Calculations on a (110)-oriented surface of Te4Tl4Zr (space group C2/m) (film thickness 16.2 Å) with DFT (PBEsol) yield a surface formation energy of 0.32 J/m^2.
With SCAN+rVV10, we obtain for a (100)-oriented surface of HgS (space group Pmmn) (film thickness 8.4 Å) (remark: doubtful: it includes the strain energy of another functional's geometry) a surface formation energy of 0.28 J/m^2.
With PET-MAD-S 1.6 (machine-learned potential), we obtain for a (010)-oriented surface of GePtSb (space group P21/c) (film thickness 6.4 Å) a surface formation energy of 0.98 J/m^2.
With HISS, we obtain for a (100)-oriented surface of Ge2La2OY2 (space group I4/mmm) (film thickness 4.5 Å) (remark: doubtful: it includes the strain energy of another functional's geometry) a surface formation energy of 0.96 J/m^2.
With DFT-LDA, we obtain for a (11-20)-oriented surface of CuGaY4Zn2 (space group R-3m) (film thickness 12.4 Å) (remark: doubtful: it includes the strain energy of another functional's geometry) a surface formation energy of 1.23 J/m^2.
With MEAM (force field), we obtain for a (101)-oriented surface of MoPt (space group P4/mmm) (film thickness 6.8 Å) a surface formation energy of 2.26 J/m^2.
Calculations on a (010)-oriented surface of PtRhW (space group Imm2) (film thickness 9.7 Å) with HSE06 hybrid DFT (remark: doubtful: it includes the strain energy of another functional's geometry) yield a surface formation energy of 3.47 J/m^2.
With HSE06 hybrid DFT, we obtain for a (010)-oriented surface of OSn (space group P212121) (film thickness 10.9 Å) a surface formation energy of 0.47 J/m^2.
With r2SCAN+D3(BJ)-ATM, we obtain for a (11-20)-oriented surface of CdO3Sn (space group R3c) (film thickness 11.1 Å) (remark: doubtful: it includes the strain energy of another functional's geometry) a surface formation energy of 1.49 J/m^2.
With SG4, we obtain for a (100)-oriented surface of GeS2SiY4 (space group I-4m2) (film thickness 14.1 Å) (remark: doubtful: it includes the strain energy of another functional's geometry) a surface formation energy of 0.85 J/m^2.
Calculations on a (11-20)-oriented surface of BaCoF6 (space group R-3m) (film thickness 10.9 Å) with DFT (PBEsol) (remark: doubtful) yield a surface formation energy of 0.22 J/m^2.
Calculations on the (100) surface of Nb6MoCr (space group I4/mmm) (11.3 Å film) with optPBE-vdW (remark: doubtful: it includes the strain energy of another functional's geometry) yield a surface formation energy of 2.34 J/m^2.